Zr2Ta2Se7S [P-3m1], middle pair | HSE06+D3(BJ) (remark: doubtful: it includes the strain energy of another functional's geometry) | E_int of the pair (< 0 for attraction) 0.013 eV
Au8CdCu5Zn2 [Cm], far pair | r²SCAN+SOC (remark: doubtful: it includes the strain energy of another functional's geometry) | E_int of the pair (< 0 for attraction) -0.281 eV
W4SiSe7 [P-6m2], close pair | rVV10 | E_int of the pair (< 0 for attraction) -0.683 eV
TiCo7Al8 [Fd-3m], far pair | r²SCAN (remark: doubtful: the reference from which the result counts may be unsound) | E_int of the pair (< 0 for attraction) 0.861 eV
triclinic Sr6Cd4GeP7 [P1], middle one of the dopant pairs | optPBE-vdW (remark: doubtful: it includes the strain energy of another functional's geometry) | E_int of the pair (< 0 for attraction) 0.477 eV
triclinic Mg2Cu4Si2S2SbTe5 [P1], dopants on mutually distant sites | SevenNet-l3i5+D3(BJ) (machine-learned potential) | E_int of the pair (< 0 for attraction) -0.044 eV
Mg19Sn2In3 [P1], middle pair | PBEsol (remark: doubtful: the reference from which the result counts may be unsound) | E_int of the pair (< 0 for attraction) 0.003 eV
La3Rh18Ga2Si10 [C2], middle pair | SOGGA (remark: doubtful: it includes the strain energy of another functional's geometry) | E_int of the pair (< 0 for attraction) 0.004 eV